1. orthorhombic Ag₂SiTe₃ (Cmc2₁): DFT-PBEsol formation enthalpy -0.02 eV per atom
2. Ti3Nb2C4 (C2/m): r²SCAN+SOC (remark: doubtful: it includes the strain energy of another functional's geometry) formation enthalpy -0.92 eV per atom
3. monoclinic Cd₂Ca₂P₃ (C2/m): PBEsol+D3(BJ) (remark: doubtful: it includes the strain energy of another functional's geometry) formation enthalpy -0.74 eV per atom
4. cubic AlCuPtMn (F4̄3m): SevenNet-0 (machine-learned potential) formation enthalpy -0.49 eV per atom
5. monoclinic CuNaRbP (P2₁/m): MACE-MPA-0 (machine-learned potential) formation enthalpy -0.32 eV per atom
6. Si2CSn (Ama2): DFT-PBEsol formation enthalpy 0.42 eV per atom
7. hexagonal ordered Hg₂NI₀.₅Cl₀.₅ (P6₃/mmc): DFT-PBEsol formation enthalpy 0.12 eV per atom
8. orthorhombic CuZrGe (Pnma): DFT (LDA) (remark: doubtful: it includes the strain energy of another functional's geometry) formation enthalpy -0.64 eV per atom